Computed values

Task: estimate the hybrid DFT (HSE06) result for a threefold-coordinated Si atom (Si_2O≡Si•) near the interface of La-doped HfO2/SiO2 on Si(001) (0.5 Å inside the Si from interface 1, where its top (001) surface meets SiO2) (remark: one site in one model).
Answer: net spin moment, q = -1 0.00 μB, shortest bond length of the Si atom, to O, charge state -1 1.726 Å and IAO charge of the Si atom, charge state -1 0.19 e

Q: What does HSE06+D3(BJ)//r2SCAN+rVV10 give for a 6-atom Cu cluster on Si(111), with one H on each top Si atom (unreacted with the surface) (remark: the same calculation in r2SCAN+rVV10 missed its lab check; a larger cell may hold a lower, longer shape; rests on an intact structure that is metastable against reacting with the surface)?
A: The energy of the heaped or upright form less the flat-lying form is -0.11 eV.

Task: estimate the rev-vdW-DF2 result for SiH3OCH3(a) → SiH2OCH3(a) + H(a) on the Si-terminated (10-12) face of NbSi2 (remark: this method missed its lab check).
Answer: reaction barrier measured from the adsorbed reactant 0.03 eV and ETS relative to the gas-phase reactant -1.16 eV

Task: estimate the HSE06 on r2SCAN geometries result for an O atom (bonded to 3 In; to 4 In without the defect; 3.33 Å from the defect) at an O vacancy (charge 0; the missing O was bonded to 3 In and 1 Ga; nearest metals In at 1.3 Å, Ga at 2.0 Å, In at 2.4 Å, In at 2.5 Å and Zn at 3.1 Å) in non-crystalline In–Ga–Zn oxide with [In]:[Ga]:[Zn] = 1:2:1 (remark: such values missed their lab check; a learned potential made the glass).
Answer: ¹⁷O C_Q 5.07 MHz